Calculated properties

[r2SCAN meta-GGA] HfZrNb2O8 in C222, no. 21: mass density = 5.920 g/cm^3, mean nearest-neighbour distance = 2.044 Å, lattice parameter a = 5.639 Å, b-axis lattice constant = 10.29 Å, unit cell dimension c = 5.641 Å, mean distance d_avg of the 6 nearest atoms from the Nb site = 2.051 Å
[DFT-LDA] Pd in Fm-3m: average DOS within approximately ±0.2 eV of the Fermi level = 2.085 states/eV per atom, mean carrier speed at the Fermi energy = 3.062 10⁵ m/s, direction-averaged Drude plasma frequency = 7.656 eV, ρ × λ (directional average) = 3.965 10⁻¹⁶ Ω m²; vs observed: plasma energy = 6.5 eV (crystalline, Drude fit)
[PBE0@PBE] WMo3S6Se2 in Pm, no. 6, -1% axial strain in the [010] direction: calculated direct gap Eg,dir = 2.559 eV
[MACE-MPA-0 (machine-learned potential)] LiCoF4 in P21/c, no. 14, -1% axial strain in the [100] direction (remark: not the ground state; without LO-TO splitting): highest-frequency Γ mode without LO–TO splitting = 521 cm-1
[DFT-LDA] Ga4N3As in P3m1, no. 156, +3% axial strain in the [1-100] direction: average DOS within approximately ±0.2 eV of the Fermi level = 0.105 states/eV per atom, energy difference ΔE with respect to the unstrained lattice = 5.320 meV per atom, tension-positive uniaxial stress = 4.752 GPa
[GGA-PBEsol] BaMn4O8 in R-3m: mass density = 4.689 g/cm^3, mean nearest-neighbour distance = 1.973 Å, lattice parameter a = 5.628 Å, unit cell dimension c = 18.79 Å, mean distance d_avg of the 6 nearest atoms from the Ba site = 2.657 Å; vs observed: BaMn4O8 (hollandite): density = 4.9 g/cm³
[GGA-PBEsol] V3Mn3Sn2 in Amm2: average DOS within approximately ±0.2 eV of the Fermi level = 0.884 states/eV per atom, spin polarization around the Fermi energy = 23.21 %, highest spin moment of any atom = 1.447 Bohr magnetons
[MS2] WNbSiGe in Pmm2, no. 25: average DOS within approximately ±0.2 eV of the Fermi level = 0.517 states/eV per atom